DFT results

Crystal; Symmetry; Case; Functional; Remark; Result
wurtzite AlN; No. 186; point defect Ta_Al, charge -1, spin 3/2, about Cs symmetry, nucleus: N with 3 Al at 1.82 to 1.86 Å and 1 Ta at 2.08 Å, 2.08 Å from the atom with the most spin, mean of 2 alike; DD-PBE0 on HSE06 geometries; sensitive to the k-mesh; "isotropic part of the nitrogen-14 hyperfine tensor 2.26 MHz; dipolar hyperfine coupling T of ¹⁴N (A∥ = A_iso + 2T) -0.98 MHz; spin density integrated over the atom's Voronoi cell 0.145 electrons"
wurtzite GaN; No. 186; In_Ga–Va_Ga center, charge 0, spin 3/2, about Cs symmetry, nucleus: N with 3 Ga at 1.94 Å, with the most spin; hybrid DFT (HSE06); -; "isotropic part of the nitrogen-14 hyperfine tensor 11.9 MHz; dipolar hyperfine coupling T of ¹⁴N (A∥ = A_iso + 2T) 12.4 MHz; ¹⁴N nuclear quadrupole coupling constant 3.99 MHz; quadrupolar asymmetry parameter ηQ 0.01; spin density integrated over the atom's Voronoi cell 0.819 electrons; s-orbital spin population in the atom's PAW sphere 0.023 electrons"